Q: What does LAK + Boltzmann transport give for fluorite PtAl2(110) with 8.1 O atoms per nm², deposited at random and annealed (mean of 2 samples, 148 Å² surface cell) (remark: the same calculation in r2SCAN missed its lab check on pure metals)?
A: The fraction of drift momentum lost in surface scattering, 1 - p (0 if specular) is 0.847, the one surface's contribution to (ρ − ρ_0)d in a thick film, averaged over all current directions is 12.33 μΩ cm nm, the Δρ·d per surface, thick-film limit, I ∥ [1-10] is 11.23 μΩ cm nm and the Δρ·d per surface, thick-film limit, I ∥ [001] is 13.42 μΩ cm nm.